{"formula": "Co2TiAl4", "sg": "Cm", "xc": "WC", "DOS within ~0.2 eV of EF [states/eV per atom]": 0.631}
{"formula": "tantalum nitride (TaN)", "sg": "P63/mmc", "xc": "DFT (PBEsol)", "DOS within ~0.2 eV of EF [states/eV per atom]": 0.250}
{"formula": "3R-niobium disulfide", "xc": "GFN1-xTB (tight binding)", "DOS within ~0.2 eV of EF [states/eV per atom]": 1.393, "mean Fermi velocity ⟨vF⟩ [10⁵ m/s]": 1.165}
{"formula": "Y3Si2I", "sg": "P-3m1", "xc": "DFT (PBEsol)", "DOS within ~0.2 eV of EF [states/eV per atom]": 0.327}
{"formula": "MnCoNi", "sg": "P3m1", "xc": "DFT (PBE)", "DOS within ~0.2 eV of EF [states/eV per atom]": 1.651, "mean Fermi velocity ⟨vF⟩ [10⁵ m/s]": 1.967, "spin polarization around the Fermi energy [%]": 5.09, "largest local magnetic moment (spin contribution) [μB]": 2.374}
{"formula": "SnTiTe4", "sg": "P-3m1", "case": "at 1.5 GPa", "xc": "r2SCAN+rVV10", "DOS within ~0.2 eV of EF [states/eV per atom]": 0.368}
{"formula": "TiMoC2", "sg": "R-3m", "case": "on the lattice of VMoC2", "xc": "r2SCAN+rVV10", "DOS within ~0.2 eV of EF [states/eV per atom]": 0.289, "mean Fermi velocity ⟨vF⟩ [10⁵ m/s]": 5.956}
{"formula": "CuAl3", "sg": "C2/m", "case": "+2.4% uniaxial strain along [100]", "xc": "DFT (PBE)", "DOS within ~0.2 eV of EF [states/eV per atom]": 0.353}
{"formula": "MnTe", "sg": "Fm-3m", "xc": "WC+SOC", "remark": "not the ground state", "DOS within ~0.2 eV of EF [states/eV per atom]": 0.766, "mean Fermi velocity ⟨vF⟩ [10⁵ m/s]": 5.083, "largest local magnetic moment (spin contribution) [μB]": 3.919, "experimental value": "MnTe (NiAs type, P63/mmc): ordered moment = 5 μB (for Mn)"}
{"formula": "IrNi2Au", "sg": "Pmmm", "case": "at 3 GPa", "xc": "DFT (PBE)", "DOS within ~0.2 eV of EF [states/eV per atom]": 1.474, "mean Fermi velocity ⟨vF⟩ [10⁵ m/s]": 2.057, "spin polarization around the Fermi energy [%]": 0.29, "largest local magnetic moment (spin contribution) [μB]": 0.286}
{"formula": "Cu5NiSn2", "sg": "Pmm2", "case": "+2.4% uniaxial strain along [001]", "xc": "DFT-LDA", "DOS within ~0.2 eV of EF [states/eV per atom]": 0.341, "uniaxial stress (tension positive) [GPa]": 1.835}
{"formula": "Nb2SnMoS8", "case": "sheet, +0.8% uniaxial strain along a shortest lattice vector", "xc": "DFT (PBEsol)", "DOS within ~0.2 eV of EF [states/eV per atom]": 0.420, "E_strained − E_unstrained [meV/atom]": 0.513, "σ2D (uniaxial, tensile positive) [N/m]": 0.514}